[r²SCAN] BaAlSi4O3N5 in Cmc21: average self-force constant of Ba = 68 N/m, average self-force constant of Al = 445 N/m, average self-force constant of Si = 621 N/m, average self-force constant of O = 319 N/m, average self-force constant of N = 435 N/m